Computed values

tetragonal (P42/nmc) ZrO2 with Al on 6.25% of the cation sites and compensating vacancies on 1.56% of the O sites, clamped to the polar phase's (001) plane at 0% biaxial strain, in its own lowest orientation, one quasi-random Zr30Al2O63 cell; r²SCAN+rVV10; mean Bader charge of Al: 2.59 e; mean Bader charge of Zr: 2.69 e; mean Bader charge of O: -1.36 e
AlN:Mg,Mo (25 and 8.33 cat%, respectively), layered hexagonal structure with the layers fixed flat, fully relaxed, single Al$_{32}$Mg$_{12}$Mo$_{4}$N$_{48}$ SQS; r²SCAN+rVV10; mean Bader charge of Al: 2.52 e; mean Bader charge of Mo: 2.23 e; mean Bader charge of Mg: 1.71 e; mean Bader charge of N: -2.29 e
non-polar orthorhombic (Pbcn) HfO2 with Al on 12.5% of the cation sites and compensating vacancies on 3.12% of the O sites, with the dopants filling adjacent cation planes in turn, normal to the polar phase's b axis, stress-free, Hf28Al4O62 cell; r²SCAN+rVV10; mean Bader charge of Al: 2.59 e; mean Bader charge of Hf: 2.73 e; mean Bader charge of O: -1.40 e
layered hexagonal (held flat) AlN with Zn on 2.08% of the cation sites and O on 2.08% of the anion sites, stress-free, one quasi-random Al47ZnN47O cell; r²SCAN+rVV10; mean Bader charge of Al: 2.53 e; mean Bader charge of Zn: 1.19 e; mean Bader charge of N: -2.52 e; mean Bader charge of O: -1.74 e
wurtzite Al$_{0.75}$Sc$_{0.25}$N co-doped with Ca (4.17% of cation sites) and Zr (4.17% of cation sites), fully relaxed, single Al$_{32}$Sc$_{12}$Zr$_{2}$Ca$_{2}$N$_{48}$ SQS; r²SCAN+rVV10; mean Bader charge of Al: 2.49 e; mean Bader charge of Zr: 2.29 e; mean Bader charge of Sc: 1.88 e; mean Bader charge of Ca: 1.43 e; mean Bader charge of N: -2.29 e
wurtzite Al0.75Sc0.25N with Zr on 6.25% of the cation sites and compensating vacancies on 2.08% of the cation sites, (0001) film at -2% biaxial strain, one quasi-random Al32Sc12Zr3N48 cell; r²SCAN+rVV10; mean Bader charge of Al: 2.50 e; mean Bader charge of Sc: 1.88 e; mean Bader charge of Zr: 2.31 e; mean Bader charge of N: -2.28 e
w-Al$_{0.67}$Sc$_{0.33}$N:La with La at 2.08% of cation sites, fully relaxed, single Al$_{31}$Sc$_{16}$LaN$_{48}$ SQS; r²SCAN+rVV10; mean Bader charge of Al: 2.49 e; mean Bader charge of Sc: 1.88 e; mean Bader charge of La: 1.77 e; mean Bader charge of N: -2.27 e
silicon-doped wurtzite Al$_{0.67}$Sc$_{0.33}$N (6.25% of the cation sites) with 2.08% compensating cation vacancies, fully relaxed, single Al$_{28}$Sc$_{16}$Si$_{3}$N$_{48}$ SQS; r²SCAN+rVV10; mean Bader charge of Al: 2.49 e; mean Bader charge of Sc: 1.88 e; mean Bader charge of Si: 3.14 e; mean Bader charge of N: -2.28 e
w-AlN:In with In at 33.3% of cation sites, (0001) layer biaxially strained by +2%, one Al$_{32}$In$_{16}$N$_{48}$ quasirandom cell, no configurational averaging; r²SCAN+rVV10; mean Bader charge of Al: 2.49 e; mean Bader charge of In: 1.55 e; mean Bader charge of N: -2.18 e
hafnium-doped wurtzite Al$_{0.75}$Sc$_{0.25}$N (6.25% of the cation sites) with 2.08% compensating cation vacancies, (0001) layer biaxially strained by -1%, one Al$_{32}$Sc$_{12}$Hf$_{3}$N$_{48}$ quasirandom cell, no configurational averaging; r²SCAN+rVV10; mean Bader charge of Al: 2.50 e; mean Bader charge of Sc: 1.88 e; mean Bader charge of Hf: 2.35 e; mean Bader charge of N: -2.28 e
wurtzite Al$_{0.75}$Sc$_{0.25}$N with C and O substituting for 2.08% and 2.08% of the anions, respectively, fully relaxed, single Al$_{36}$Sc$_{12}$CN$_{46}$O SQS; r²SCAN+rVV10; mean Bader charge of Al: 2.49 e; mean Bader charge of Sc: 1.89 e; mean Bader charge of N: -2.35 e; mean Bader charge of O: -1.63 e; mean Bader charge of C: -2.82 e
wurtzite AlN co-doped with Mg (16.7% of cation sites) and Si (16.7% of cation sites), (0001) layer biaxially strained by +2%, one Al$_{32}$Mg$_{8}$Si$_{8}$N$_{48}$ quasirandom cell, no configurational averaging; r²SCAN+rVV10; mean Bader charge of Al: 2.50 e; mean Bader charge of Mg: 1.70 e; mean Bader charge of Si: 3.13 e; mean Bader charge of N: -2.47 e